Calculated properties

When the (101) surface of TaP4 (space group P4/mmm) (5.4 Å film) is calculated with DFT (PBEsol), the surface energy is 0.80 J/m2.
When a Hg_In center in InAg3O2 (space group R-3m, #166) (1 in 4) is calculated with DFT-LDA, the density of states within about 0.4 eV of the Fermi level is 0.125 states/eV per atom.